{"formula": "Sc2PdAu", "sg": "Fm-3m", "xc": "DFT (r2SCAN)", "D(EF) [per eV per atom]": 0.68}
{"formula": "CoPtGe2", "sg": "Pmc2_1", "xc": "DFT (r2SCAN)", "D(EF) [per eV per atom]": 0.17}
{"formula": "Ba2Ga7Ge", "sg": "P-4m2", "xc": "DFT (r2SCAN)", "D(EF) [per eV per atom]": 0.24}
{"formula": "BaAg6Bi2", "sg": "P4/mmm", "xc": "r2SCAN+rVV10", "D(EF) [per eV per atom]": 0.32}
{"formula": "CrMnFe6", "sg": "R-3m", "xc": "DFT (r2SCAN)", "D(EF) [per eV per atom]": 0.78}
{"formula": "Mo6Ga31", "sg": "P-1", "xc": "DFT (r2SCAN)", "D(EF) [per eV per atom]": 0.30}
{"formula": "FePd6", "sg": "C2/m", "xc": "DFT (r2SCAN)", "D(EF) [per eV per atom]": 0.74}
{"formula": "SrPdZrTe3", "sg": "P2_1/m", "xc": "r2SCAN+rVV10", "D(EF) [per eV per atom]": 0.10}
{"formula": "Ba8Sr2Ga", "sg": "C2/m", "xc": "DFT (r2SCAN)", "D(EF) [per eV per atom]": 0.85}
{"formula": "Pt2HfAl", "sg": "P6_3/mmc", "xc": "DFT (r2SCAN)", "D(EF) [per eV per atom]": 0.42}
{"formula": "LaInAl", "sg": "Immm", "xc": "DFT (r2SCAN)", "D(EF) [per eV per atom]": 0.49}
{"formula": "Ce2IrIn8", "sg": "P4/mmm", "xc": "DFT (r2SCAN)", "D(EF) [per eV per atom]": 0.47}
{"formula": "BaSrCu3CmO7", "sg": "Pmm2", "xc": "r2SCAN+U", "D(EF) [per eV per atom]": 0.20}
{"formula": "V5Mn4P4", "sg": "I4/m", "xc": "DFT (r2SCAN)", "D(EF) [per eV per atom]": 0.68}
{"formula": "Ti2Ta4Al3C3", "sg": "C2/c", "xc": "DFT (r2SCAN)", "D(EF) [per eV per atom]": 0.32}
{"formula": "Sc4HfN4", "sg": "R-3m", "xc": "DFT (r2SCAN)", "D(EF) [per eV per atom]": 0.36}